DFT results

1. m-HfO₂, Si at the Hf position next to Sr at the Hf position (Si(Hf)–Sr(Hf)), defect charge of -2: r²SCAN (remark: such values missed their lab check) initial-state ΔBE(O 1s) vs. defect-free crystal (single atom at r = 4.1 Å from defect center) -0.85 eV
2. HfZrO4 in Pc, Ta on Hf's site next to interstitial H, polar orthorhombic phase, Hf and Zr in alternate (001) planes, charge 0: r²SCAN (remark: such values missed their lab check) initial-state O 1s core-level binding energy shift relative to the pristine crystal, averaged over 2 atoms at 2.9 Å from the defect center (higher value of 2 inequivalent site types at that distance) 0.05 eV, initial-state ΔEB(O 1s), defective minus perfect crystal, for a single atom 3.3 Å from the defect centre (lower signed value of 2 site types there) 0.02 eV, initial-state chemical shift of the oxygen 1s binding energy, referenced to the perfect lattice, for the atom with the higher value of 2 distinct kinds lying 3.3 Å from the centre of the defect 0.17 eV, initial-state ΔBE(O 1s) vs. defect-free crystal (single atom at r = 3.5 Å from defect center) 0.10 eV